Computed values

RPBE ΔSCF on r2SCAN+rVV10 geometries predicts that a surface Ru atom (bonded to 6 Al and 4 Ru, and to Cl of the adsorbate; 0.1 Å above the adsorbate-free surface's top heavy atom; one of 3 alike) beside reacted TaCl5 (split into Cl4Ta (on Al and Ru) and Cl (on Al and Ru)) on bare RuAl(110) surface (1.00 nm⁻² coverage) (remark: its lab check passed, but had no case like this; other products may be lower) has a Ru 3d5/2 binding energy shift relative to the substrate peak of 0.01 eV.